Calculated properties

r²SCAN run on tetragonal MoB (001) finished: surface energy = 2.9 J/m²
r²SCAN+rVV10 run on Sr2La2O5 (0001) [No. 166] finished: surface energy = 0.5 J/m²
r²SCAN run on Zr15Ge6C10 (0001) [No. 164] finished: surface energy = 1.1 J/m²
r²SCAN run on ZrTaVIr3Sn2Bi [Cm], (100) surface (remark: may be polar) finished: surface energy = 1.6 J/m²
r²SCAN run on Ti2Fe2Os2AlSb (111) [No. 115], treated as non-magnetic finished: surface energy = 2.7 J/m²
r²SCAN run on Mg15BeO16 [P42/nmc], (103) surface (remark: perhaps lowered by a distortion) finished: surface energy = 0.7 J/m²
r²SCAN run on GaTaN2 [R3m], (0001) surface (remark: may be polar) finished: surface energy = 1.0 J/m²
r²SCAN run on ScInSiO5 (101) [No. 62] finished: surface energy = 0.8 J/m²
r²SCAN run on Pt3Ga2Si4 (101) [No. 139] finished: surface energy = 1.1 J/m²
r²SCAN+rVV10 run on Pb3SnTe4 (111) [No. 25] finished: surface energy = 0.4 J/m²
r²SCAN+rVV10 run on Cs2AuH2 (001) [No. 11] finished: surface energy = 0.2 J/m²
r²SCAN run on Ba3Pt7Ag8 (11-21) [No. 189] finished: surface energy = 1.1 J/m²
r²SCAN run on CoNi7Si8 (001) [No. 2], treated as non-magnetic finished: surface energy = 2.0 J/m²
r²SCAN+rVV10 run on Na2TaNbTe4 (120) [No. 59] (remark: perhaps lowered by a distortion) finished: surface energy = 0.7 J/m²
r²SCAN run on LuMgAlO4 (101) [No. 62] finished: surface energy = 1.7 J/m²
r²SCAN run on Ag2SeS (110) [No. 122] finished: surface energy = 0.1 J/m²
r²SCAN run on NiAl6TiO12 [P-1], (101) surface finished: surface energy = 1.7 J/m²
r²SCAN run on Zn14AuInS16 (110) [No. 121] (remark: perhaps lowered by a distortion) finished: surface energy = 0.8 J/m²
r²SCAN+rVV10 run on Cu2BeSnTe4 (102) [No. 82] (remark: may be polar) finished: surface energy = 0.6 J/m²
r²SCAN run on MgTaAs2 [P63/mmc], (10-10) surface finished: surface energy = 1.1 J/m²
r²SCAN run on AlB2-type MnB2 (11-23) finished: surface energy = 2.1 J/m²
r²SCAN run on TiO2-OI [Pbca], (111) surface finished: surface energy = 0.9 J/m² [experiment: TiO2 (brookite, Pbca): mean surface energy = 1 J/m² (calorimetry)]
r²SCAN run on Mg3V2O8 (210) [No. 212] finished: surface energy = 1.2 J/m²
r²SCAN run on Hf4Zr8C8S5 (001) [No. 6] finished: surface energy = 1.1 J/m²
r²SCAN run on Ru3Si4 (102) [No. 98] finished: surface energy = 1.3 J/m²
r²SCAN run on Sr3Ga3Ge2SbO14 (10-10) [No. 150] finished: surface energy = 1.0 J/m²
r²SCAN run on BiCu16Ga8Al7Te32 (110) [No. 81] finished: surface energy = 0.3 J/m²
r²SCAN run on Ca3(AsO4)2 (113) [No. 15] finished: surface energy = 0.8 J/m²
r²SCAN+U+rVV10 run on Cr3Ge2O7Cl3 (10-17) [No. 160] (remark: may be polar) finished: surface energy = 0.6 J/m²
r²SCAN+rVV10 run on Ta11Pd20Hg8 (001) [No. 59] finished: surface energy = 0.5 J/m²
r²SCAN run on HfZnSi [Pnma], (102) surface finished: surface energy = 1.6 J/m²
r²SCAN+rVV10 run on Sr6P3N (0001) [No. 148] finished: surface energy = 0.7 J/m²